At the PBE level, Ga5P2As2Sb (I-4m2) shows an orientationally averaged effective hole mass (harmonic average) of 0.110 m₀.

According to PBEsol, Mn3NiN (P-4m2) (remark: doubtful: it includes the strain energy of another functional's geometry) has a heat of formation of -0.3 eV per atom.